DFT-r2SCAN run on tetragonal BeAg2SnSe4 (space group I-4, No. 82) finished: hole effective mass m_h* harmonically averaged over directions = 0.347 m_0
DFT-r2SCAN run on rhombohedral GaAl7N4As4 (space group R3m, No. 160), on the lattice of GaAl7N4P4 finished: density of states within about 0.4 eV of the Fermi energy = 0.090 states/eV per atom
DFT-r2SCAN run on tetragonal Ba2RuRhGe2 (space group P-4m2, No. 115) (remark: doubtful: it relaxed to a cell whose proportions differ from the given one's by over 8%) finished: density of states within about 0.2 eV of the Fermi energy = 0.820 states/eV per atom
HSE06+BSE run on rhombohedral CaSb2HfO6 (space group R3, No. 146) finished: E_b^exc of the direct-exciton ground state = 0.525 eV, energy of the lowest optically active exciton = 4.078 eV, n(589 nm) with excitonic effects = 2.241
PBEsol+D3(BJ) run on triclinic ordered Si0.5Ge0.5O2 (space group P1, No. 1), +0.5% biaxial strain in the (100) plane finished: theoretical E_g^dir = 4.474 eV
HISS+SOC run on MgCdSi2Sb2P2 (space group C2) finished: theoretical E_gap = 1.36 eV
DFT-HSE06 run on rhombohedral Hf2V3Pt (space group R-3m, No. 166), -1.5% uniaxial strain along [0001] finished: V/N = 16.1 Å³/atom
DFT (LDA) run on GaAlN2 (space group P3m1) finished: electron effective mass = 0.24 m_0
DFT-PBEsol run on rhombohedral Al7NAs6 (space group R3, No. 146) finished: static dielectric constant κ = 12.7
PET-MAD-S 1.6 (machine-learned potential) run on rhombohedral ordered Cd0.75Hg0.25Te (space group R3m, No. 160) finished: V/N = 35.3 Å³/atom
DFT-r2SCAN run on hexagonal CaPt2Zn3 (space group P6/mmm, No. 191) finished: crystallographic density D_x = 9.997 g/cc, ⟨d_NN⟩ = 2.681 angstrom, unit-cell parameter a = 5.369 angstrom, c-axis lattice parameter = 4.168 angstrom, Ca-site bond length averaged over the 18 nearest neighbours = 3.299 angstrom
DFT-PBEsol run on IrAgCuAl (space group F-43m) finished: V/N = 13.8 Å³/atom